Calculated properties

harmonic transition-state theory on optB88-vdW//rev-vdW-DF2 run on the reaction CoCp2* → Co(cyclo[CCHCHCHCH])(Cp)* + H* on Co/Si-terminated CoSi(100) precovered with 20.5 Co per nm², 1.56 nm² cell (remark: the same calculation in rev-vdW-DF2 missed its lab check on clean surfaces' barriers; it may split as it lands; may be too fast, as any rise to the separated fragments isn't counted) finished: log10 of the forward rate constant in s⁻¹ (200 °C) = 8.8, log10 of the forward rate constant in s⁻¹ (300 °C) = 9.5, log10 of the forward rate constant in s⁻¹ (400 °C) = 10.1
HSE06-D3(BJ)//r2SCAN+rVV10 run on amorphous HfO2 surface with an OH density of 6.7 nm⁻², reaction [C4H9S]* + HfCp(NMe2)3 → NMe2* + [C4H9S]Hf(C5H5)(NMe2)2 (HfCp(NMe2)3 = (cyclopentadienyl)tris(dimethylamido)hafnium) at a full inhibitor layer of butanethiol (bound by BuSH + OH* → C4H9S* + H2O; 3.3 per nm²), surface cell area 1.19 nm² (remark: not checked against measurements; one patch of a glass that a learned potential made) finished: reaction energy (from the separated reactants to the adsorbed products) = -0.39 eV, reaction energy (from the separated reactants to the separated products) = 0.10 eV
DFT (r2SCAN) run on interstitial H at the coincidence interface of B20 CoSi(001) with Ru(0001), one solute atom per 0.96 nm², matched at 5:15 surface cells, rotated by 11.6°, Ru strained by 2.5% and -1.4% (remark: not checked against measurements; an idealized interface, with no sites tried inside the Ru; the host has moments that may be an artifact; the interface was relaxed in a higher electronic state; the conductor would break within itself first) finished: free-surface segregation energy from an interstitial site in bulk CoSi (negative if bound) (solute on the CoSi fracture surface) = -1.24 eV
LAK on r2SCAN geometries run on amorphous mixed oxide of indium, gallium and zinc in the atomic proportions 2:3:1, Ga atom (bonded to 4 O at 1.83 to 1.85 Å), sample 1, generated by quenching, no defect introduced (remark: such values missed their lab check; a learned potential made the glass) finished: quadrupole coupling C_Q of ⁷¹Ga = 13.1 MHz